Calculated properties

| crystal | case | method | remark | substrate work function before coating [eV] |
|---|---|---|---|---|
| clean Al(111) | ordered monolayer of the amine C6H7N (R-NH2 → RNH2*, R = phenyl), molecules packed at 4.15 per nm², 2 to a cell | optB88-vdW on rev-vdW-DF2 geometries | not checked against measurements; noisy by about 0.05 eV | 4.21 |
| clean Ir(111) | ordered monolayer of the amine C6H7N (R-NH2 → RNH2*, R = phenyl), molecules packed at 4.49 per nm², 2 to a cell | BEEF-vdW on rev-vdW-DF2 geometries | not checked against measurements | 5.72 |